formula & space group & functional & E$_{compound}$ − E$_{competing}$ phases [meV atom⁻¹] \\
\hline
Sr-Hg-Sn compound Sr$_2$HgSn & Fm-3m & r²SCAN & -38 \\
BaSr$_6$PbBe$_4$Ti$_7$O$_{26}$ & Cm & r²SCAN & 48 \\